Computed values

Co7CO24P6 (P-1); r2SCAN+U (remark: the magnetic order is undecided); net magnetic moment μ: 0.08 μ_B/atom